Calculated properties

- cubic AlPd₆Y₁₂ (No. 204): r²SCAN formation enthalpy -0.6 eV/atom
- Ra2NpAmO6 (P-1): r2SCAN+U atomic volume 18 Å^3/atom
- tetragonal MgNdSn (No. 139): r²SCAN (remark: 4f levels left out) calculated SOC-corrected band gap 0.00 eV
- monoclinic AgNb₄P₂S₂₀ (No. 15): r2SCAN+rVV10 formation enthalpy -0.7 eV/atom
- monoclinic BaMoO₆Se (No. 14): r2SCAN shifted to the HSE06 gap index of refraction at 589 nm approximately perpendicular to the bc-plane 1.93, refractive index n along [010] at λ = 589 nm 2.14, principal index of refraction at λ = 589 nm with vibration direction 5° from c 2.14
- monoclinic PdPt₈Ru₂ (No. 12): r²SCAN Ru 4d orbital occupancy per atom 7.1, band center ε_4d − E_F of occupied Ru states -3.14 eV, Pd 4d orbital occupancy per atom 9.2, band center ε_4d − E_F of occupied Pd states -2.94 eV, Pt 5d orbital occupancy per atom 8.9, band center ε_5d − E_F of occupied Pt states -3.65 eV
- Pd3PtAg4 (Immm): r²SCAN imaginary part of the interband dielectric function at 3 eV 9.5, imaginary part of the interband dielectric function at 5 eV 4.5
- orthorhombic Sr₂Ga₂F₁₀·H₂O (No. 64): r²SCAN average Bader volume of Sr 16.2 Å3, average Bader volume of Ga 6.6 Å3, average Bader volume of O 15.5 Å3, average Bader volume of H 1.4 Å3, average Bader volume of F 14.0 Å3
- La4SbAs3 (Pmmm): r2SCAN+rVV10 solar absorptance of an opaque sample 64 %, T_vis of a 10 nm film 46 %, width of the hyperbolic frequency range 0.00 eV, interband ε_2 averaged over 800–2500 nm 9.9
- trigonal InMgSc (No. 156): r²SCAN formation enthalpy -0.3 eV/atom
- monoclinic C₁₆H₁₀N₄O₄PbS₂ (No. 13): r2SCAN+rVV10 atomic volume 11 Å^3/atom
- MgPd5As2 (C2/m): r²SCAN electric field gradient V_zz at Mg 2.58 ×10²¹ V/m², EFG asymmetry (Mg) 0.53, magnitude of the Mg quadrupole coupling constant 12.4 MHz, highest Mg NQR frequency 3.54 MHz, electric field gradient V_zz at As -2.17 ×10²¹ V/m², EFG asymmetry (As) 0.41